{"formula": "cubic BN", "sg": "F-43m, #216", "case": "coherent twin interface on the (111) plane, rotation twin, with 2×10²⁰ conduction electrons per cubic centimetre", "xc": "r2SCAN", "remark": "not checked against measurements", "planar fault energy [mJ/m²]": 101}
{"formula": "hexagonal InN", "sg": "P63mc, #186", "case": "I2 stacking fault on (0001), εxx = εyy = −2%, with x and y in the plane", "xc": "PBEsol on r2SCAN geometries", "remark": "not checked against measurements", "planar fault energy [mJ/m²]": 53.0}
{"formula": "intrinsic-type stacking fault lying on (111) in substitutionally disordered ZB-Zn0.75Cd0.25Se", "case": "before any segregation", "xc": "PBEsol on r2SCAN geometries", "remark": "the same calculation in r2SCAN missed its lab check", "excess energy of the fault per unit area [mJ/m²]": 13.3}
{"formula": "cubic GaN", "sg": "F-43m, #216", "case": "(111) lamella of four hexagonal-stacked layers, for the pair of bounding faces", "xc": "PBEsol on r2SCAN geometries", "remark": "not checked against measurements", "planar fault energy [mJ/m²]": -86.3}
{"formula": "intrinsic-type stacking fault lying on (111) in substitutionally disordered ZB-Al0.25In0.75As", "case": "before any segregation", "xc": "HSE06 on r2SCAN geometries", "remark": "the same calculation in r2SCAN missed its lab check", "excess energy of the fault per unit area [mJ/m²]": 23.7}
{"formula": "cubic InP", "sg": "F-43m, #216", "case": "coherent twin interface on the (111) plane, twinned by rotation, polarity preserved", "xc": "HSE06 on r2SCAN geometries", "remark": "not checked against measurements", "planar fault energy [mJ/m²]": 8.0}
{"formula": "cubic SiC", "sg": "F-43m, #216", "case": "anti-phase boundary on the (110) plane, after in-plane rigid-body translation from the ideal structure, free electron concentration 2×10²⁰ cm⁻³", "xc": "HSE06 on r2SCAN geometries", "remark": "not checked against measurements; the cell has little or no gap", "planar fault energy [mJ/m²]": 2184}
{"formula": "cubic GaSb", "sg": "F-43m, #216", "case": "coherent twin interface on the (111) plane, rotation twin, hole density of 10×10²⁰ /cm³ in the valence band", "xc": "r2SCAN", "remark": "not checked against measurements", "planar fault energy [mJ/m²]": 22.4}